According to r2SCAN+rVV10, a free-standing (100) film of 8 cation layers cut from anatase (I41/amd) TiO2 (2×1 cell, with 4 HF taken up on each face per 72 Å² cell) (remark: not checked against measurements) has a surface stress f along the 7.55 Å cell axis (f > 0 for tension) of 0.56 N/m, a diagonal component of the surface stress tensor perpendicular to the 7.55 Å lattice vector (tension taken as positive) of 0.43 N/m and a shear surface stress abs(f12) (axis 1 along the 7.55 Å lattice vector) of 0.00 N/m.